DFT results

formula  symmetry  case  theory  remark  result
HfGe₄SiN₈  R3m, no. 160  point defect C_{N} (next to 1 Si), 1 of 32 replaced  DFT (r2SCAN)  -  net μ_spin per cell 1 Bohr magnetons; largest local magnetic moment (spin contribution) 0.466 Bohr magnetons
ordered inverse spinel dimagnesium titanate  -  point defect Ga_{Ti}, 1 of 4 replaced  DFT (r2SCAN)  -  net μ_spin per cell 1 Bohr magnetons; largest local magnetic moment (spin contribution) 0.286 Bohr magnetons
SnTiO₃  P-1, no. 2  point defect Bi_{Sn}, 1 of 6 replaced  DFT (LDA)  -  net μ_spin per cell 0.998 Bohr magnetons; largest local magnetic moment (spin contribution) 0.648 Bohr magnetons
MgSb₂F₈  -  neutral point defect Vac_{Sb} in a sheet, 33 atoms/cell  N12  -  net μ_spin per cell 1 Bohr magnetons; largest local magnetic moment (spin contribution) 0.419 Bohr magnetons
wurtzite-derived magnesium germanium nitride  -  point defect As_{Mg}, As doping level: 12.5%  TASK  -  net μ_spin per cell 1 Bohr magnetons; largest local magnetic moment (spin contribution) 0.373 Bohr magnetons
Rb2Sb2SSe3  P1  I substituting for Se (site 1 of 3), 1 in 12  DFT-PBEsol  -  net μ_spin per cell 1 Bohr magnetons; largest local magnetic moment (spin contribution) 0.258 Bohr magnetons
Ba3W2O9  R-3m  Sc substituting for Ba (site 2 of 2), 1 in 6  r2SCAN+rVV10  doubtful  net μ_spin per cell 0.500 Bohr magnetons; largest local magnetic moment (spin contribution) 0.145 Bohr magnetons
zircon-type lutetium vanadate  -  point defect Na_{Lu}, 1 of 6 replaced  DFT-PBEsol  -  net μ_spin per cell 2 Bohr magnetons; largest local magnetic moment (spin contribution) 0.140 Bohr magnetons
AgCuF₆  R-3, no. 148  point defect Zn_{Cu}, 1 of 4 replaced  r2SCAN+rVV10  -  net μ_spin per cell 1 Bohr magnetons; largest local magnetic moment (spin contribution) 1.073 Bohr magnetons
orthorhombic zinc silicon nitride  Pna2₁, no. 33  point defect Mn_{Zn}, 1 of 8 replaced  r2SCAN+rVV10  -  net μ_spin per cell 5 Bohr magnetons; largest local magnetic moment (spin contribution) 3.936 Bohr magnetons
copper aluminum selenide  P4₂/m, no. 84  point defect Cd_{Cu}, 1 of 8 replaced  DFT (r2SCAN)  -  net μ_spin per cell 1 Bohr magnetons; largest local magnetic moment (spin contribution) 0.271 Bohr magnetons
Mg₂IrInO₆  R3, no. 146  neutral point defect Vac_{Mg} (site 2 of 2), 40 atoms/cell  DFT (r2SCAN)  not the ground state; doubtful  net μ_spin per cell 10 Bohr magnetons
ZrTiGe₄O₁₂  C2, no. 5  neutral point defect Liᵢ, 36 atoms/cell  vdW-DF  -  net μ_spin per cell 1 Bohr magnetons; largest local magnetic moment (spin contribution) 0.754 Bohr magnetons
beta-mercury(II) sulfide  F-43m, no. 216  point defect Ti_{Hg}, 1 of 27 replaced  hybrid DFT (HSE06)  doubtful: a missing or small moment may come from starting with too little spin, or none  net μ_spin per cell 0.000 Bohr magnetons; largest local magnetic moment (spin contribution) 0.000 Bohr magnetons
SnZnCu₂Se₄  #121  rhenium at the tin position, 1 in 5  PBEsol+SOC  doubtful: the moment doesn't fit the electron count, so bands are partly filled on this k-mesh  net μ_spin per cell 1.16 Bohr magnetons; largest local magnetic moment (spin contribution) 0.652 Bohr magnetons; largest absolute orbital contribution to an atom's magnetic moment 0.088 Bohr magnetons
Sr₃LaFe₄O₁₂  Im-3m, no. 229  neutral point defect Cᵢ, 40 atoms/cell  DFT-PBEsol  doubtful  net μ_spin per cell 24.38 Bohr magnetons
MgTa2Pd9  P4/mmm  Mo substituting for Ta, 1 in 8  DFT (r2SCAN)  doubtful  net μ_spin per cell 2.248 Bohr magnetons
Tl₂ReBr₆  C2/m, no. 12  point defect Se_{Br} (site 1 of 2), 1 of 24 replaced  DFT (r2SCAN)  not the ground state  net μ_spin per cell 11 Bohr magnetons; largest local magnetic moment (spin contribution) 2.127 Bohr magnetons
Y2Sc5InN8  P4/mmm  neutral Sc vacancy (site 1 of 2), 32-atom cell  PBEsol+SOC  doubtful: the moment doesn't fit the electron count, so bands are partly filled on this k-mesh  net μ_spin per cell 0.782 Bohr magnetons; largest local magnetic moment (spin contribution) 0.081 Bohr magnetons; largest absolute orbital contribution to an atom's magnetic moment 0.001 Bohr magnetons
VS₂N₃Cl₂  P-1, no. 2  neutral point defect Va_{N} (next to 1 S and 1 V), 32 atoms/cell  rVV10  -  net μ_spin per cell 1 Bohr magnetons; largest local magnetic moment (spin contribution) 0.803 Bohr magnetons
BaMnS₂O₈  P321, no. 150  neutral point defect Liᵢ, 36 atoms/cell  rev-vdW-DF2+U  doubtful: the moment doesn't fit the electron count, so bands are partly filled on this k-mesh  net μ_spin per cell 14.67 Bohr magnetons; largest local magnetic moment (spin contribution) 4.578 Bohr magnetons
chalcopyrite silver thioaluminate  I-42d, no. 122  point defect W_{Ag}, 1 of 8 replaced  r2SCAN+rVV10  -  net μ_spin per cell 5 Bohr magnetons; largest local magnetic moment (spin contribution) 2.702 Bohr magnetons
Ga₃Al₃P₄As₂  P3m1, no. 156  neutral point defect Vac_{P} (site 1 of 4), 48 atoms/cell  DFT-PBEsol  doubtful: the moment doesn't fit the electron count, so bands are partly filled on this k-mesh  net μ_spin per cell 0.556 Bohr magnetons; largest local magnetic moment (spin contribution) 0.040 Bohr magnetons
stannite CZGeS  -  point defect Cl_{S}, Cl doping level: 3.12%  DFT-PBEsol  doubtful: the moment doesn't fit the electron count, so bands are partly filled on this k-mesh  net μ_spin per cell 0.752 Bohr magnetons; largest local magnetic moment (spin contribution) 0.135 Bohr magnetons
Ca2Ru3O8  P1  P substituting for O (site 7 of 8), 1 in 16  TM  doubtful: the moment doesn't fit the electron count, so bands are partly filled on this k-mesh  net μ_spin per cell 5.715 Bohr magnetons; largest local magnetic moment (spin contribution) 1.364 Bohr magnetons
BaTa6O16  Amm2  Ru substituting for Ta (site 4 of 4), 16.7% Ru  BEEF-vdW  doubtful: the moment doesn't fit the electron count, so bands are partly filled on this k-mesh  net μ_spin per cell 1.399 Bohr magnetons; largest local magnetic moment (spin contribution) 0.875 Bohr magnetons
IrAsTe  P2₁3, no. 198  neutral point defect Ir_{Te}, 48 atoms/cell  BEEF-vdW  -  net μ_spin per cell 0.998 Bohr magnetons; largest local magnetic moment (spin contribution) 0.429 Bohr magnetons
Ti₄CoZn₃  P4/mmm, no. 123  neutral point defect Co_{Zn} (next to 8 Ti and 6 Zn), 32 atoms/cell  DFT (LDA)  -  net μ_spin per cell 1.051 Bohr magnetons; largest local magnetic moment (spin contribution) 0.794 Bohr magnetons
NiTa2O6  P42/mnm  Co substituting for Ni, 1 in 4  DFT-PBEsol  -  net μ_spin per cell 9 Bohr magnetons; largest local magnetic moment (spin contribution) 2.525 Bohr magnetons
Sc₅In₂GaN₈  Cm, no. 8  neutral point defect Vac_{In} (site 2 of 2), 32 atoms/cell  PBE0  doubtful  net μ_spin per cell 3 Bohr magnetons
carbon nitride imide (HC₂N₃)  -  neutral point defect Vac_{H}, 48 atoms/cell  mBEEF  -  net μ_spin per cell 1 Bohr magnetons; largest local magnetic moment (spin contribution) 0.573 Bohr magnetons
fcc nickel  -  point defect Sn_{Ni}, 1 of 27 replaced  DFT-PBEsol  doubtful  net μ_spin per cell 14.09 Bohr magnetons